DFT results

1. Z phase (CrNbN), substitutional In on the Cr site, sublattice concentration 1/8: vdW-DF2 (remark: doubtful: it includes the strain energy of another functional's geometry) energy of substitution 3.0 eV
2. triclinic Mn2RhVSe8 (space group P-1, #2): HSE06 magnetic moment 0.5 μB/atom
3. orthorhombic TaAu3Se2S2 (space group Cmm2, #35): PBEsol formation energy from the elements -0.3 eV/atom
4. tetragonal KBH4, substitutional Sn on the B site, sublattice concentration 1/8: r²SCAN net spin magnetization integrated over the cell 1 μB, maximum site-projected spin moment 0.036 μB
5. rhombohedral AuPd2Ba (space group R-3m, #166), (11-20) surface plane, film thickness 9.2 Å: r²SCAN average nearest-neighbor distance 2.766 Å, film thickness t from the outermost nuclear positions 7.036 Å, minimum nearest-neighbour distance 2.690 Å
6. rhombohedral AgAu2PdBa6 (space group R3, #146), neutral Pd antisite on the Au site (7-fold site), supercell of 30 atoms: vdW-DF2 density of states within about 0.4 eV of the Fermi energy 0.603 states/eV per atom
7. ScIn2AlN4 (space group Amm2), Hf substituting for Sc, 1 in 4: optB86b-vdW (remark: doubtful: it includes the strain energy of another functional's geometry) energy of substitution 0.4 eV
8. Tl2PdCl3Br (space group Amm2), Se substituting for Br, 1 in 4: mBEEF net spin magnetization integrated over the cell 1 μB, maximum site-projected spin moment 0.444 μB